Simulation summary

Formula	System	Functional	Remark	Harmonic wavenumber [cm-1]
amorphous SiO₂ with 4.1 OH/nm²	band of the Si-O stretch of O bonded to Hf and Si (the lower in wavenumber of 2 such; one mode per cell) at the reacting site after the step O-H* + O-Hf(C5H5)(NMe2)2* → (O)2Hf(C5H5)(NMe2)* + HNMe2 (earlier: HfCp(NMe2)3 binds at O-H and loses NMe2 as HNMe2), slab model with a cell area of 1.5 nm²	DFT (PBEsol)	such values missed their lab check in r2SCAN+rVV10; one small patch, and a learned potential made the glass; the product may have lower forms	899